Computed values

compound  case  method  remark  result
surface step MoF6* + Si* → MoF5* + SiF* on the Mo/Si-terminated (110) surface of tetragonal MoSi2  -  harmonic transition-state theory on RPBE//rev-vdW-DF2  a lower path, on which other bonds change too, may exist; the barrier may be too low, as DFT didn't follow the whole path  log10 of the forward rate constant in site⁻¹ s⁻¹ at 200 °C and unit coverages 5.2; log10 of the forward rate constant in site⁻¹ s⁻¹ at 300 °C and unit coverages 6.6; log10 of the forward rate constant in site⁻¹ s⁻¹ at 400 °C and unit coverages 7.6; log10 of the reverse rate coefficient in s⁻¹ per surface site at 300 °C, for unit coverages of the reacting species -6.3
splitting of Hf(NH)I* into HfI* + NH* on the mixed hafnium/nitrogen-terminated HfN(100) surface  -  harmonic transition-state theory on r2SCAN+rVV10//rev-vdW-DF2  the same calculation in rev-vdW-DF2 missed its lab check on barriers; the saddle is mainly another motion than the bond's breaking  log10 of the rate constant of the forward reaction in s⁻¹ at 200 °C -17.8; log10 of the rate constant of the forward reaction in s⁻¹ at 300 °C -12.6; log10 of the rate constant of the forward reaction in s⁻¹ at 400 °C -8.9; log10 of the reverse rate coefficient in s⁻¹ per surface site at 300 °C, for unit coverages of the reacting species 6.8
the reaction HCOOH* → HCO* + OH* on Ru(0001) precovered with 2.9 CH2CHCH2 per nm²  1.02 nm² cell  harmonic transition-state theory on r2SCAN+rVV10//rev-vdW-DF2  the same calculation in rev-vdW-DF2 missed its lab check on clean surfaces' barriers  log10 of the rate constant of the forward reaction in s⁻¹ at 200 °C 10.9; log10 of the rate constant of the forward reaction in s⁻¹ at 300 °C 11.2; log10 of the rate constant of the forward reaction in s⁻¹ at 400 °C 11.4
the reaction acac* → CH3C(O)CHC(CH2)O* + H* on Al-terminated Ni2Al3(10-11)  acac: acetylacetonate  harmonic transition-state theory on optB88-vdW//rev-vdW-DF2  the same calculation in rev-vdW-DF2 missed its lab check on barriers  log10 of the rate constant of the forward reaction in s⁻¹ at 200 °C 5.7; log10 of the rate constant of the forward reaction in s⁻¹ at 300 °C 6.9; log10 of the rate constant of the forward reaction in s⁻¹ at 400 °C 7.7; log10 of the reverse rate coefficient in s⁻¹ per surface site at 300 °C, for unit coverages of the reacting species 0.3
CH2C(CH2)NH2(a) → CH2C(CH2)NH(a) + H(a) on the Al-terminated (100) face of NiAl  -  harmonic transition-state theory on RPBE//rev-vdW-DF2  -  log10 of the rate constant of the forward reaction in s⁻¹ at 200 °C 3.2; log10 of the rate constant of the forward reaction in s⁻¹ at 300 °C 4.8; log10 of the rate constant of the forward reaction in s⁻¹ at 400 °C 6.0; log10 of the reverse rate coefficient in s⁻¹ per surface site at 300 °C, for unit coverages of the reacting species -3.1
CHC* dissociation into C2* + H* on ScSi(010) (Sc/Si termination, c < a < b setting)  -  harmonic transition-state theory on r2SCAN+rVV10//rev-vdW-DF2  the same calculation in rev-vdW-DF2 missed its lab check on barriers  log10 of the rate constant of the forward reaction in s⁻¹ at 200 °C 4.8; log10 of the rate constant of the forward reaction in s⁻¹ at 300 °C 6.2; log10 of the rate constant of the forward reaction in s⁻¹ at 400 °C 7.2; log10 of the reverse rate coefficient in s⁻¹ per surface site at 300 °C, for unit coverages of the reacting species 3.6
reaction Ir(MeCp)(cod)* → Ir(cod)* + (MeCp)* on Ir(111) precovered with 5.6 NH per nm²  1.61 nm² cell, cod: 1,5-cyclooctadiene  harmonic transition-state theory on r2SCAN+rVV10//rev-vdW-DF2  the same calculation in rev-vdW-DF2 missed its lab check on clean surfaces' barriers; the layer has a lower arrangement that the search missed; the search may have missed a lower arrangement of the layer; DFT didn't follow the whole path; may be too fast, as any rise to the separated fragments isn't counted  log10 of the rate constant of the forward reaction in s⁻¹ at 200 °C -7.7; log10 of the rate constant of the forward reaction in s⁻¹ at 300 °C -4.3; log10 of the rate constant of the forward reaction in s⁻¹ at 400 °C -1.8; log10 of the reactive sticking probability at 300 °C, assuming no blocking by the layer -11.2
SiH3CH3(a) → CH3(a) + SiH3(a) on Si-terminated NiSi2(111) with 1.7 adsorbed PF3 per nm²  1.15 nm² cell  harmonic transition-state theory on rev-vdW-DF2  this method missed its lab check on clean surfaces' barriers  log10 of the rate constant of the forward reaction in s⁻¹ at 200 °C -5.2; log10 of the rate constant of the forward reaction in s⁻¹ at 300 °C -2.3; log10 of the rate constant of the forward reaction in s⁻¹ at 400 °C -0.3; log10 of the reactive sticking probability at 300 °C, assuming no blocking by the layer -14.3
the reaction H2* + Cl* → HCl* + H* on Si-terminated IrSi(011) (axes b < a < c) precovered with 8.9 Cl per nm²  1.57 nm² cell  harmonic transition-state theory on rev-vdW-DF2  this method missed its lab check on clean surfaces' barriers  log10 of the forward rate constant in site⁻¹ s⁻¹ at 200 °C and unit coverages 5.9; log10 of the forward rate constant in site⁻¹ s⁻¹ at 300 °C and unit coverages 7.1; log10 of the forward rate constant in site⁻¹ s⁻¹ at 400 °C and unit coverages 8.0; log10 of the reverse rate coefficient in s⁻¹ per surface site at 300 °C, for unit coverages of the reacting species 2.9
fragmentation of surface-bound SiH3CH3 into CH3 and SiH3 adsorbates on Si-terminated NbSi2(10-12) after preadsorption of 6.5 × 10¹⁴ Br atoms/cm²  1.53 nm² cell  harmonic transition-state theory on r2SCAN+rVV10//rev-vdW-DF2  the same calculation in rev-vdW-DF2 missed its lab check on clean surfaces' barriers; the surface itself rearranges; an adsorbed state may be short-lived; the layer rearranges into a higher form than its reference, and a lower one may exist  log10 of the rate constant of the forward reaction in s⁻¹ at 200 °C -8.4; log10 of the rate constant of the forward reaction in s⁻¹ at 300 °C -5.1; log10 of the rate constant of the forward reaction in s⁻¹ at 400 °C -2.9
reaction Rh(CH2CHCHCH2)(Cp)* → Rh(CH2CHCHCH2)* + (Cp)* on Rh(211) precovered with 7.9 O per nm²  1.78 nm² cell  harmonic transition-state theory on r2SCAN+rVV10//rev-vdW-DF2  the same calculation in rev-vdW-DF2 missed its lab check on clean surfaces' barriers; the layer rearranges into a higher form than its reference, and a lower one may exist; the saddle is mainly another motion than the bond's breaking; the slab's lower magnetic state isn't used; may be too fast, as any rise to the separated fragments isn't counted  log10 of the rate constant of the forward reaction in s⁻¹ at 200 °C 7.7; log10 of the rate constant of the forward reaction in s⁻¹ at 300 °C 8.7; log10 of the rate constant of the forward reaction in s⁻¹ at 400 °C 9.3; log10 of the reactive sticking probability at 300 °C, assuming no blocking by the layer 0.0
CH3N(CH3)CH2C(CH3)O* dissociation to CH3N(CH3)CH2C(CH2)O* and H* on NiSi(010) with mixed Ni/Si termination (indexed with b < a < c)  -  harmonic transition-state theory on optB88-vdW//rev-vdW-DF2  the same calculation in rev-vdW-DF2 missed its lab check on barriers  log10 of the rate constant of the forward reaction in s⁻¹ at 200 °C -0.1; log10 of the rate constant of the forward reaction in s⁻¹ at 300 °C 2.2; log10 of the rate constant of the forward reaction in s⁻¹ at 400 °C 3.8; log10 of the reverse rate coefficient in s⁻¹ per surface site at 300 °C, for unit coverages of the reacting species 5.9; log10 γ at 300 °C, γ = reaction probability per gas-surface collision 0.0
reaction H2* → 2 H* on Al-terminated D023-ZrAl3(110)  -  harmonic transition-state theory on r2SCAN+rVV10//rev-vdW-DF2  the same calculation in rev-vdW-DF2 missed its lab check on barriers; DFT didn't follow the whole path  log10 of the rate constant of the forward reaction in s⁻¹ at 200 °C 5.2; log10 of the rate constant of the forward reaction in s⁻¹ at 300 °C 6.0; log10 of the rate constant of the forward reaction in s⁻¹ at 400 °C 6.5; log10 of the reverse rate coefficient in s⁻¹ per surface site at 300 °C, for unit coverages of the reacting species 3.8; log10 γ at 300 °C, γ = reaction probability per gas-surface collision -5.5
reaction Mo((CH3)3CN)2(N(CH3)2)2* → Mo((CH3)3CN)2(N(CH3)2)* + N(CH3)2* on Mo(321) precovered with 5.4 Si per nm²  1.67 nm² cell  harmonic transition-state theory on optB88-vdW//rev-vdW-DF2  the same calculation in rev-vdW-DF2 missed its lab check on clean surfaces' barriers; may be too fast, as any rise to the separated fragments isn't counted  log10 of the rate constant of the forward reaction in s⁻¹ at 200 °C 12.5; log10 of the rate constant of the forward reaction in s⁻¹ at 300 °C 12.6; log10 of the rate constant of the forward reaction in s⁻¹ at 400 °C 12.7; log10 γ at 300 °C, γ = reaction probability per gas-surface collision 0.0
reaction Cu(Me-amd)* → Cu(CH3NC(CH3)NCH2)* + H* on Al-terminated θ-CuAl2(001) precovered with 21.9 Cu per nm²  1.46 nm² cell, Me-amd: N,N'-dimethylacetamidinate  harmonic transition-state theory on RPBE//rev-vdW-DF2  the surface itself rearranges; the layer rearranges into a lower form than its reference; an adsorbed state may be short-lived; the layer has a lower arrangement that the search missed; counts from the reactant's rearranged layer; the top may be too high, as its layer is in a higher form than the reactant's; the layer is metastable; may be too fast, as any rise to the separated fragments isn't counted  log10 of the rate constant of the forward reaction in s⁻¹ at 200 °C -5.1; log10 of the rate constant of the forward reaction in s⁻¹ at 300 °C -2.0; log10 of the rate constant of the forward reaction in s⁻¹ at 400 °C 0.1
reaction Sc(MeCp)3* → Sc(MeCp)2* + (MeCp)* on Al/Sc-terminated Al3Sc(111) precovered with 2.0 (MeCp) per nm²  2.03 nm² cell  harmonic transition-state theory on optB88-vdW//rev-vdW-DF2  the same calculation in rev-vdW-DF2 missed its lab check on clean surfaces' barriers; the surface itself rearranges; the barrier may be too high, as the path starts above the reactants' lowest state; the layer rearranges into a higher form than its reference, and a lower one may exist; no saddle, and the path may rise further; may be too fast, as any rise to the separated fragments isn't counted  log10 of the rate constant of the forward reaction in s⁻¹ at 200 °C 7.2; log10 of the rate constant of the forward reaction in s⁻¹ at 300 °C 8.0; log10 of the rate constant of the forward reaction in s⁻¹ at 400 °C 8.6
reaction Ni(CH3N(CH3)CH2C(CH3)O)(dmap)* → Ni(dmap)* + CH3N(CH3)CH2C(CH3)O* on Ni(111)  dmap: 1-dimethylamino-2-propoxide  harmonic transition-state theory on optB88-vdW//rev-vdW-DF2  the same calculation in rev-vdW-DF2 missed its lab check on barriers; no saddle was found on the path  log10 of the rate constant of the forward reaction in s⁻¹ at 200 °C 7.9; log10 of the rate constant of the forward reaction in s⁻¹ at 300 °C 9.0; log10 of the rate constant of the forward reaction in s⁻¹ at 400 °C 9.9
elementary step AlH(CH3)2F* → AlH(CH3)2* + F* at the Al/Ru-terminated (110) surface of RuAl  -  harmonic transition-state theory on r2SCAN+rVV10//rev-vdW-DF2  the same calculation in rev-vdW-DF2 missed its lab check on barriers; the barrier may be too low, as DFT didn't follow the whole path; the slab's lower magnetic state isn't used  log10 of the rate constant of the forward reaction in s⁻¹ at 200 °C 4.8; log10 of the rate constant of the forward reaction in s⁻¹ at 300 °C 6.3; log10 of the rate constant of the forward reaction in s⁻¹ at 400 °C 7.3; log10 of the reverse rate coefficient in s⁻¹ per surface site at 300 °C, for unit coverages of the reacting species 5.9
Ta(CH3O)4(NH3)*-to-Ta(CH3OH)(CH3O)3(NH2)* step on an ε-TaN(10-11) slab terminated by N atoms  -  harmonic transition-state theory on RPBE//rev-vdW-DF2  -  log10 of the rate constant of the forward reaction in s⁻¹ at 200 °C 4.3; log10 of the rate constant of the forward reaction in s⁻¹ at 300 °C 5.9; log10 of the rate constant of the forward reaction in s⁻¹ at 400 °C 7.0; base-10 logarithm of the reverse reaction rate constant in s⁻¹ at 300 °C 8.6
splitting of Ti(NH2)(HI)I2* into Ti(NH2)I2* + HI* on the mixed nitrogen/titanium-terminated TiN(100) surface  -  harmonic transition-state theory on optB88-vdW//rev-vdW-DF2  the same calculation in rev-vdW-DF2 missed its lab check on barriers; a bond is so stretched that an adsorbate may be little more than its pieces; no saddle was found on the path  log10 of the rate constant of the forward reaction in s⁻¹ at 200 °C 12.0; log10 of the rate constant of the forward reaction in s⁻¹ at 300 °C 12.3; log10 of the rate constant of the forward reaction in s⁻¹ at 400 °C 12.5
the reaction CuCl* + H* → Cu* + HCl* on Al/Cu-terminated η2-CuAl(001) (axes b < c < a)  -  harmonic transition-state theory on rev-vdW-DF2  this method missed its lab check on barriers; only an estimate, as no saddle converged  log10 of the forward rate constant in site⁻¹ s⁻¹ at 200 °C and unit coverages -6.1; log10 of the forward rate constant in site⁻¹ s⁻¹ at 300 °C and unit coverages -2.7; log10 of the forward rate constant in site⁻¹ s⁻¹ at 400 °C and unit coverages -0.2; log10 of the reverse rate coefficient in s⁻¹ per surface site at 300 °C, for unit coverages of the reacting species 12.9
elementary step SiH3Cl* → SiH2Cl* + H* at the Si/Ti-terminated (0001) surface of Ti5Si3  -  harmonic transition-state theory on optB88-vdW//rev-vdW-DF2  the same calculation in rev-vdW-DF2 missed its lab check on barriers; the program warned about an electronic state; the saddle has no imaginary mode on a rigid slab; the barrier may be too low, as DFT didn't follow the whole path; it probably has a faster way to split  log10 of the rate constant of the forward reaction in s⁻¹ at 200 °C 9.5; log10 of the rate constant of the forward reaction in s⁻¹ at 300 °C 10.1; log10 of the rate constant of the forward reaction in s⁻¹ at 400 °C 10.5; log10 of the reverse rate coefficient in s⁻¹ per surface site at 300 °C, for unit coverages of the reacting species 0.7
reaction Ti(N(CH3)2)4* → Ti(N(CH3)2)3* + N(CH3)2* on Si-terminated C54-TiSi2(111) precovered with 7.7 CH3 per nm²  1.82 nm² cell  harmonic transition-state theory on optB88-vdW//rev-vdW-DF2  the same calculation in rev-vdW-DF2 missed its lab check on clean surfaces' barriers; the surface itself rearranges; the barrier may be too high, as the path starts above the reactants' lowest state; the layer rearranges into a higher form than its reference, and a lower one may exist; may be too fast, as any rise to the separated fragments isn't counted  log10 of the rate constant of the forward reaction in s⁻¹ at 200 °C -14.5; log10 of the rate constant of the forward reaction in s⁻¹ at 300 °C -10.3; log10 of the rate constant of the forward reaction in s⁻¹ at 400 °C -7.3
elementary step N(CH3)2* → H* + CH3NCH2* on an Si-terminated MnP-type RhSi(011) slab (lattice setting b < a < c) carrying 12.6 preadsorbed Si per nm²  1.58 nm² cell  harmonic transition-state theory on optB88-vdW//rev-vdW-DF2  the same calculation in rev-vdW-DF2 missed its lab check on clean surfaces' barriers; the surface itself rearranges; the search may have missed a lower arrangement of the layer; the barrier may be too low, as DFT didn't follow the whole path  log10 of the rate constant of the forward reaction in s⁻¹ at 200 °C 5.1; log10 of the rate constant of the forward reaction in s⁻¹ at 300 °C 6.6; log10 of the rate constant of the forward reaction in s⁻¹ at 400 °C 7.7; log10 of the reverse rate coefficient in s⁻¹ per surface site at 300 °C, for unit coverages of the reacting species 3.9
surface reaction TaBr5* → TaBr4* + Br* on aluminum-terminated Al3Ta(110) precovered with 3.6 CH3CH(CH2)CH3/nm²  1.4 nm² cell  harmonic transition-state theory on rev-vdW-DF2  this method missed its lab check on clean surfaces' barriers; the layer rearranges into a higher form than its reference, and a lower one may exist; may be too fast, as any rise to the separated fragments isn't counted  log10 of the rate constant of the forward reaction in s⁻¹ at 200 °C 7.2; log10 of the rate constant of the forward reaction in s⁻¹ at 300 °C 8.2; log10 of the rate constant of the forward reaction in s⁻¹ at 400 °C 8.9
the reaction SiH3I* → SiH3* + I* on Co/Si-terminated CoSi2(110)  -  harmonic transition-state theory on optB88-vdW//rev-vdW-DF2  the same calculation in rev-vdW-DF2 missed its lab check on barriers; it probably has a faster way to split  log10 of the rate constant of the forward reaction in s⁻¹ at 200 °C 11.6; log10 of the rate constant of the forward reaction in s⁻¹ at 300 °C 11.7; log10 of the rate constant of the forward reaction in s⁻¹ at 400 °C 11.8; log10 of the reverse rate coefficient in s⁻¹ per surface site at 300 °C, for unit coverages of the reacting species 8.1; log10 γ at 300 °C, γ = reaction probability per gas-surface collision 0.0
SiHF2(ads) → SiF2(ads) + H(ads) on HfSi(210) (Si termination, b < c < a setting)  -  harmonic transition-state theory on r2SCAN+rVV10//rev-vdW-DF2  the same calculation in rev-vdW-DF2 missed its lab check on barriers  log10 of the rate constant of the forward reaction in s⁻¹ at 200 °C 10.7; log10 of the rate constant of the forward reaction in s⁻¹ at 300 °C 11.1; log10 of the rate constant of the forward reaction in s⁻¹ at 400 °C 11.4; log10 of the reverse rate coefficient in s⁻¹ per surface site at 300 °C, for unit coverages of the reacting species 11.8